Calculated properties

- low-density amorphous InGaZnO4 (4.75 g/cm³), Zn atom (bonded to 4 O; 2.47 Å from the defect) at interstitial H (charge -1; as a hydroxyl; nearest metals Zn at 2.5 Å, In at 2.8 Å, Ga at 2.9 Å, In at 2.9 Å and Ga at 3.5 Å): r2SCAN meta-GGA (remark: such values missed their lab check; a learned potential made the glass; it may ionize in a larger cell; metals trap two of the electrons, and in HSE06 such forms are almost never as stable as charge +1; includes a lasting rearrangement of the glass) ⁶⁷Zn quadrupolar coupling constant C_Q -12.6 MHz, quadrupolar asymmetry parameter η_Q 0.53
- reaction Ru(cymene)(chd)* → Ru(cymene)* + chd* on Ru(0001) precovered with 5.0 H per nm², 1.59 nm² cell, chd: 1,3-cyclohexadiene, cymene: p-cymene: harmonic transition-state theory on r2SCAN+rVV10//rev-vdW-DF2 (remark: the same calculation in rev-vdW-DF2 missed its lab check on clean surfaces' barriers; the search may have missed a lower arrangement of the layer; the path may rise further; any barrier to entering the layer is left out; only an estimate, as no saddle converged; may be too fast, as any rise to the separated fragments isn't counted) log10 of the reactive sticking coefficient at 300 °C, neglecting site blocking by the layer 0.0